DFT results

r²SCAN+rVV10 gives neutral antisite vanadium on the tantalum sublattice in MnTaV in Imma (36-atom cell, μ<sub>i</sub> = μ<sub>i</sub>(pure element)) (remark: doubtful: it includes the strain energy of another functional's geometry) a formation energy of -0.74 eV.
r²SCAN+D3(BJ)-ATM predicts that V<sub>S</sub> (q = 0) (site 3 of 6) in CdMgS<sub>6</sub>Zn<sub>4</sub> in P3m1 (36-atom cell, μ<sub>i</sub> = μ<sub>i</sub>(pure element)) has a formation energy of 4.31 eV.
AM05 predicts that V<sub>Si</sub> (q = 0) (site 3 of 8) in CGeSi<sub>2</sub> in Pm (32-atom cell, μ<sub>i</sub> = μ<sub>i</sub>(pure element)) (remark: doubtful: it includes the strain energy of another functional's geometry) has a formation energy of 0.98 eV.
DFT (PBEsol) predicts that Cd<sub>Li</sub> (q = 0) in CdLiPSe<sub>4</sub> in I-4 (35-atom cell, μ<sub>i</sub> = μ<sub>i</sub>(pure element)) has a formation energy of 2.06 eV.